Computed values

## Ga<sub>2</sub>PtZr (Cmcm, no. 63)
r2SCAN results
electrons per atom (filled shells, Ga 4p): 2.3
band centre from the Fermi level (filled shells, Ga 4p): -4.13 eV

## Al<sub>3</sub>Mn<sub>4</sub>V<sub>2</sub> (P-3m1, no. 164)
r2SCAN results
electrons per atom (filled shells, V 3d): 3.9
band centre from the Fermi level (filled shells, V 3d): -1.99 eV
electrons per atom (filled shells, Mn 3d): 5.7
band centre from the Fermi level (filled shells, Mn 3d): -2.82 eV
electrons per atom (filled shells, Al 3p): 2.7
band centre from the Fermi level (filled shells, Al 3p): -3.53 eV

## C<sub>6</sub>N<sub>2</sub>Se<sub>2</sub>S<sub>2</sub>Cl<sub>2</sub> (P2<sub>1</sub>/c, no. 14)
r²SCAN+rVV10 results
electrons per atom (filled shells, S 3p): 3.9
band centre from the valence band top (filled shells, S 3p): -4.27 eV
electrons per atom (filled shells, Cl 3p): 5.0
band centre from the valence band top (filled shells, Cl 3p): -4.70 eV

## Y2CoNiSi4 (Amm2)
r2SCAN results
electrons per atom (filled shells, Si 3p): 2.9
band centre from the Fermi level (filled shells, Si 3p): -3.71 eV

## C<sub>8</sub>H<sub>18</sub>Br<sub>4</sub>Si<sub>2</sub> (P-1, no. 2)
r²SCAN+rVV10 results
electrons per atom (filled shells, Si 3p): 2.2
electrons per atom (filled shells, C 2p): 3.3
electrons per atom (filled shells, H 1s): 0.8
band centre from the valence band top (filled shells, H 1s): -5.04 eV
electrons per atom (filled shells, Br 4p): 5.3
band centre from the valence band top (filled shells, Br 4p): -1.96 eV

## GaNiSrBa (R3m, no. 160)
r²SCAN+rVV10 results
electrons per atom (filled shells, Ba 5p): 6.0
band centre from the Fermi level (filled shells, Ba 5p): -14.05 eV
electrons per atom (filled shells, Ni 3d): 9.0
band centre from the Fermi level (filled shells, Ni 3d): -1.59 eV
electrons per atom (filled shells, Ga 4s): 1.6
band centre from the Fermi level (filled shells, Ga 4s): -6.22 eV

## Ga<sub>2</sub>La<sub>5</sub>P (Pnma, no. 62)
r2SCAN results
electrons per atom (filled shells, La 5d): 2.1
band centre from the Fermi level (filled shells, La 5d): -1.52 eV
electrons per atom (filled shells, La 4f): 0.1
band centre from the Fermi level (filled shells, La 4f): -1.12 eV
electrons per atom (filled shells, Ga 4s): 1.2
band centre from the Fermi level (filled shells, Ga 4s): -5.58 eV

## Fe2Ni8As (C2/m)
r2SCAN results
electrons per atom (filled shells, As 4p): 3.9
band centre from the Fermi level (filled shells, As 4p): -5.57 eV

## NaRb<sub>3</sub>Cs<sub>2</sub>Cl<sub>6</sub> (C2/m, no. 12)
r²SCAN+rVV10 results
electrons per atom (filled shells, Cs 5p): 6.0
band centre from the valence band top (filled shells, Cs 5p): -5.77 eV
electrons per atom (filled shells, Rb 4p): 6.0
band centre from the valence band top (filled shells, Rb 4p): -8.37 eV
electrons per atom (filled shells, Cl 3p): 5.8
band centre from the valence band top (filled shells, Cl 3p): -0.40 eV

## Sn<sub>2</sub>Au<sub>2</sub>Pd<sub>3</sub> (R-3m, no. 166)
r2SCAN results
electrons per atom (filled shells, Pd 4d): 9.4
band centre from the Fermi level (filled shells, Pd 4d): -3.22 eV
electrons per atom (filled shells, Au 5d): 9.7
band centre from the Fermi level (filled shells, Au 5d): -4.40 eV
electrons per atom (filled shells, Sn 5s): 1.4
band centre from the Fermi level (filled shells, Sn 5s): -7.94 eV

## PtRb<sub>2</sub>Te<sub>2</sub> (Immm, no. 71)
r²SCAN+rVV10 results
electrons per atom (filled shells, Rb 4p): 6.0
band centre from the valence band top (filled shells, Rb 4p): -11.54 eV
electrons per atom (filled shells, Pt 5d): 9.1
band centre from the valence band top (filled shells, Pt 5d): -2.40 eV
electrons per atom (filled shells, Te 5s): 1.8
band centre from the valence band top (filled shells, Te 5s): -10.76 eV

## MgSn2Te3 (Fddd)
r²SCAN+rVV10 results
electrons per atom (filled shells, Sn 5s): 1.9
band centre from the valence band top (filled shells, Sn 5s): -6.23 eV
electrons per atom (filled shells, Sn 5p): 1.9
electrons per atom (filled shells, Te 5s): 1.8
band centre from the valence band top (filled shells, Te 5s): -11.46 eV
electrons per atom (filled shells, Te 5p): 4.6